Computed values

With rVV10, we obtain for PdNiTe4 (P2/m) a mean atomic volume of 25.1 A^3/atom.